Calculated properties

low-density amorphous structure of InGaZnO4 at 5.53 grams per cubic centimetre, O atom (bonded to 2 In and 2 Ga; 3.18 Å from the defect) at an O vacancy holding one H (charge -1; as H on metal; the missing O was bonded to 2 In and 1 Zn; nearest metals In at 2.0 Å, In at 2.1 Å, Zn at 2.7 Å, Zn at 3.5 Å and In at 3.6 Å) / HSE06 on r2SCAN geometries (remark: such values missed their lab check; a learned potential made the glass; it may ionize in a larger cell; metals trap two of the electrons, and in HSE06 such forms are almost never as stable as charge +1) / C_Q(¹⁷O) 1.76 MHz